Sn2SSe2Te (P3m1)
functional: r²SCAN+D3(BJ)
lattice constant a: 3.854 Å
lattice constant c: 12.47 Å
density: 5.746 g/cm³
mean distance to the nearest neighbour: 2.720 Å